formula  case  method  remark  result
gaseous WFCl2  name: dichlorofluorotungsten  B2GP-PLYP-D3(BJ)//ωB97X-D3(BJ)  not checked against measurements  vertical ionization energy 8.52 eV; vertical EA 1.40 eV
gaseous Sc(SH)  name: (sulfanyl)scandium  PBE0-D3(BJ)//ωB97X-D3(BJ)  not checked against measurements; a ground state's spin is unsure  vertical ionization energy 6.25 eV; adiabatic ionization potential 6.25 eV; vertical EA 0.97 eV; EA_ad 1.05 eV
gaseous VI2  name: vanadium diiodide  ωB97M-V//ωB97X-D3(BJ)  not checked against measurements; spin-contaminated  vertical ionization energy 9.14 eV
gaseous MeNHNH2  name: methylhydrazine  B2GP-PLYP-D3(BJ)//ωB97X-D3(BJ)  -  vertical ionization energy 9.38 eV; adiabatic ionization potential 7.45 eV
gaseous Bi(OtBu)3  name: tris(tert-butoxo)bismuth  r²SCAN-D4//ωB97X-D3(BJ)  not checked against measurements  vertical ionization energy 8.02 eV; adiabatic ionization potential 7.98 eV; EA_ad 0.90 eV; vertical detachment energy of the anion 2.18 eV
gaseous MgH(OEt)  name: ethoxohydridomagnesium  B2GP-PLYP-D3(BJ)//ωB97X-D3(BJ)  not checked against measurements  vertical ionization energy 9.57 eV; adiabatic ionization potential 9.06 eV; EA_ad 0.17 eV; vertical detachment energy of the anion 0.77 eV
gaseous SiHBr  name: bromosilylene  CCSD(T)//ωB97X-D3(BJ)  -  vertical ionization energy 9.37 eV; adiabatic ionization potential 9.03 eV
gaseous In(C5Me5)  name: (pentamethylcyclopentadienyl)indium  PBE0-D3(BJ)//ωB97X-D3(BJ)  not checked against measurements  vertical ionization energy 7.27 eV; adiabatic ionization potential 6.71 eV
gaseous Ni(OMe)2  name: dimethoxonickel  ωB97M-V//ωB97X-D3(BJ)  not checked against measurements; spin-contaminated  vertical ionization energy 9.43 eV
gaseous SiF2(OH)  name: difluoro(hydroxo)silicon  B2GP-PLYP-D3(BJ)//ωB97X-D3(BJ)  not checked against measurements  vertical ionization energy 9.75 eV; adiabatic ionization potential 8.21 eV; vertical EA 1.17 eV; EA_ad 1.94 eV; vertical detachment energy of the anion 2.87 eV
gaseous Pt(CO)3(PH3)  name: tricarbonyl(phosphine)platinum  B2GP-PLYP-D3(BJ)//ωB97X-D3(BJ)  not checked against measurements  vertical ionization energy 8.58 eV; adiabatic ionization potential 7.88 eV; adiabatic electron affinity (AEA) with the anion as a loose complex of fragments 0.69 eV; VDE of the anion (dissociated into weakly bound fragments) 1.44 eV
gaseous SnMe3(OCH2CF3)  name: trimethyl(2,2,2-trifluoroethoxo)tin  B2GP-PLYP-D3(BJ)//ωB97X-D3(BJ)  not checked against measurements  vertical ionization energy 9.78 eV; adiabatic ionization potential 8.82 eV
gaseous TeH(SiH3)  name: hydrido(silyl)tellurium  r²SCAN-D4//ωB97X-D3(BJ)  not checked against measurements  vertical ionization energy 8.65 eV; adiabatic ionization potential 8.47 eV; EA_ad 0.26 eV; vertical detachment energy of the anion 1.44 eV
gaseous Zr(NMe2)2(OH)  name: bis(dimethylamido)(hydroxo)zirconium  r²SCAN-D4//ωB97X-D3(BJ)  not checked against measurements  vertical ionization energy 5.59 eV; adiabatic ionization potential 5.49 eV; vertical EA -0.02 eV; EA_ad 0.12 eV; vertical detachment energy of the anion 0.28 eV
gaseous AlMe(OAc)  name: (acetato)(methyl)aluminium  r²SCAN-D4//ωB97X-D3(BJ)  not checked against measurements  vertical ionization energy 7.16 eV; adiabatic ionization potential 6.08 eV; vertical EA 0.35 eV; EA_ad 0.71 eV; vertical detachment energy of the anion 1.18 eV
gaseous HfCl3(NEtMe)  name: trichloro(ethylmethylamido)hafnium  r²SCAN-D4//ωB97X-D3(BJ)  not checked against measurements  vertical ionization energy 8.74 eV; adiabatic ionization potential 8.24 eV; EA_ad 0.61 eV; vertical detachment energy of the anion 1.65 eV
gaseous Ru(acac)2(CO)2  name: bis(acetylacetonato)dicarbonylruthenium  r²SCAN-D4//ωB97X-D3(BJ)  not checked against measurements  vertical ionization energy 7.42 eV; adiabatic ionization potential 7.25 eV; EA_ad 0.82 eV; vertical detachment energy of the anion 2.31 eV
gaseous RuO2(OH)  name: hydroxodioxoruthenium  B2GP-PLYP-D3(BJ)//ωB97X-D3(BJ)  not checked against measurements; the double hybrid and the other functionals disagree; spin-contaminated  vertical ionization energy 11.50 eV
gaseous YCl2(NHMe)  name: dichloro(methylamido)yttrium  PBE0-D3(BJ)//ωB97X-D3(BJ)  not checked against measurements  vertical ionization energy 8.95 eV; adiabatic ionization potential 8.21 eV; vertical EA 0.89 eV; EA_ad 1.02 eV; vertical detachment energy of the anion 1.21 eV
gaseous MgMe(NH2)  name: amido(methyl)magnesium  CCSD(T)//ωB97X-D3(BJ)  not checked against measurements  vertical ionization energy 8.71 eV; adiabatic ionization potential 8.43 eV
gaseous NbO2(OH)  name: hydroxodioxoniobium  CCSD(T)//ωB97X-D3(BJ)  not checked against measurements  vertical ionization energy 10.66 eV; adiabatic ionization potential 10.23 eV; vertical EA 1.82 eV; EA_ad 2.03 eV; vertical detachment energy of the anion 2.09 eV
gaseous ScBr  name: scandium monobromide  PBE0-D3(BJ)//ωB97X-D3(BJ)  not checked against measurements; a ground state's spin is unsure  vertical ionization energy 6.55 eV; adiabatic ionization potential 6.48 eV; vertical EA 1.06 eV; EA_ad 1.11 eV
gaseous IrH3  name: iridium trihydride  CCSD(T)//ωB97X-D3(BJ)  not checked against measurements; includes a large, rough spin-orbit shift  vertical ionization energy 9.03 eV
gaseous Si(OMe)2(OtBu)  name: (tert-butoxo)dimethoxosilicon  B2GP-PLYP-D3(BJ)//ωB97X-D3(BJ)  not checked against measurements  vertical ionization energy 7.29 eV; adiabatic ionization potential 5.71 eV; vertical EA 0.33 eV; EA_ad 1.27 eV; vertical detachment energy of the anion 2.14 eV
gaseous ZrCl  name: zirconium monochloride  CCSD(T)//ωB97X-D3(BJ)  a ground state's spin is unsure  vertical ionization energy 6.61 eV
gaseous Zn(tBu)  name: (tert-butyl)zinc  B2GP-PLYP-D3(BJ)//ωB97X-D3(BJ)  not checked against measurements  vertical ionization energy 6.66 eV; adiabatic ionization potential 6.53 eV; vertical EA 0.75 eV; EA_ad 0.83 eV; vertical detachment energy of the anion 0.90 eV
gaseous NiO  name: nickel monoxide  ωB97M-V//ωB97X-D3(BJ)  not checked against measurements; the double hybrid and the other functionals disagree  vertical ionization energy 9.09 eV
gaseous GaCpMe2  name: (cyclopentadienyl)dimethylgallium  PBE0-D3(BJ)//ωB97X-D3(BJ)  not checked against measurements  vertical ionization energy 8.19 eV; adiabatic ionization potential 7.65 eV; AEA (anion rearranges) 0.15 eV; E(neutral) − E(anion) at the rearranged anion geometry 1.18 eV
gaseous ZnMe(SiMe3)  name: methyl(trimethylsilyl)zinc  PBE0-D3(BJ)//ωB97X-D3(BJ)  not checked against measurements  vertical ionization energy 8.06 eV; adiabatic ionization potential 7.52 eV
gaseous WCl3Br  name: bromotrichlorotungsten  ωB97M-V//ωB97X-D3(BJ)  not checked against measurements  vertical ionization energy 8.41 eV; adiabatic ionization potential 8.18 eV; vertical EA 1.72 eV; EA_ad 2.34 eV; vertical detachment energy of the anion 2.95 eV
gaseous NbOF3  name: trifluorooxoniobium  CCSD(T)//ωB97X-D3(BJ)  not checked against measurements  vertical ionization energy 13.42 eV; adiabatic ionization potential 12.42 eV; vertical EA -0.06 eV; EA_ad 1.10 eV; vertical detachment energy of the anion 2.05 eV
gaseous AsF2Br  name: bromodifluoroarsine  CCSD(T)//ωB97X-D3(BJ)  -  vertical ionization energy 11.23 eV